otherwise Cl-saturated Si(001)(2×1), reaction Cl* + H* → HCl(g) (recombinative desorption) at the two atoms of one dimer (Si-Cl and Si-H), A = 2.36 nm² per surface cell | transition-state theory on HSE06-D3(BJ)//r2SCAN+rVV10 (remark: r2SCAN+rVV10 missed its lab check on barriers; the products lie above the transition state; the saddle may be that of another motion) | log10 of the rate constant in s⁻¹ at 400 °C: -4.8 | log10 of the rate constant in s⁻¹ at 600 °C: -0.4 | log10 of the rate constant in s⁻¹ at 800 °C: 2.3 | log10 of the rate constant in s⁻¹ at 1000 °C: 4.2